r²SCAN+rVV10 predicts that PdAs₂(111)/CaTiSiO₅(100) has a shortest interatomic distance across the interface of 2.20 angstrom and an interface dipole potential of 0.36 eV.
r²SCAN+rVV10 predicts that Co₂Si(001)/LaPt₂(111) has a shortest interatomic distance across the interface of 2.30 angstrom.